{"compound": "single Pd atom on freestanding InSe monolayer with one Se vacancy in the top Se layer", "system": "at the transition state for passing through", "method": "r²SCAN+rVV10", "ΔE_def(sheet) [eV]": 0.58}
{"compound": "single Pt atom on freestanding GaS monolayer with one S vacancy in the top S layer", "system": "at the transition state for passing through", "method": "r²SCAN+rVV10", "remark": "the path crosses beside the opening", "ΔE_def(sheet) [eV]": 2.53}
{"compound": "free-standing monolayer h-BN with a Stone-Wales defect and one adsorbed Ag atom", "system": "at the transition state for passing through", "method": "r²SCAN+rVV10", "remark": "the atom heals the defect", "ΔE_def(sheet) [eV]": 4.42}
{"compound": "single Ga atom on freestanding monolayer 1H-MoS2 with an O_S substitutional defect in the upper face", "system": "at the transition state for passing through", "method": "r²SCAN+rVV10", "ΔE_def(sheet) [eV]": 7.14}